Simulation summary

crystal; space group; case; method; closest Pd···Pd contact [Å]; d_min(Pd–Ru) [Å]; d_min(Pd–Al) [Å]; closest Ru···Ru contact [Å]; d_min(Ru–Al) [Å]; closest Al···Al contact [Å]
ruthenium aluminide; Pm-3m, No. 221; randomly distributed substitutional Pd on Ru sites, c = 2.8/100 per lattice site, or 6% relative to Ru sites only; DFT (PBEsol); 2.95; 2.94; 2.58; 2.94; 2.53; 2.88